Simulation summary

H interstitial in amorphous In-Ga-O (In:Ga = 1:5), EF = E_CBM, μ = ½E(H2) by DD-PBE0 (remark: a learned potential made the glass; not checked against measurements) -> σ(E_f) at the most stable site across samples, q = +1 0.20 eV, standard deviation of the per-sample minimum formation energy over sites for q = -1 (non-hydride configurations excluded at q = -1) 0.22 eV